Q: What does r2SCAN give for a Ga atom (neighbours O at 1.86, 1.87, 1.99 and 2.02 Å; H at 1.65 Å; nearest metal Zn at 2.93 Å; 1.65 Å from the defect) at an O vacancy holding one H (charge -1; as H on metal; the missing O was bonded to 3 In and 1 Ga; nearest metals Ga at 2.0 Å, Ga at 2.2 Å, In at 2.3 Å, In at 2.3 Å and In at 2.9 Å) in InGaZnO<sub>4</sub> with an amorphous structure (remark: such values missed their lab check; a learned potential made the glass; metals trap two of the electrons, and in HSE06 such forms are almost never as stable as charge +1; includes a lasting rearrangement of the glass)?
A: The NQCC C_Q for Ga-71 is -24.3 MHz and the asymmetry parameter η of the electric field gradient tensor is 0.66.

Task: estimate the HSE06 on r2SCAN geometries result for a Ga atom (bonded to 4 O at 1.85 to 1.91 Å) in Ga<sub>2</sub>O<sub>3</sub> with an amorphous structure (defect-free, quenched sample 4) (remark: such values missed their lab check; a learned potential made the glass).
Answer: NQCC C_Q for Ga-71 -9.7 MHz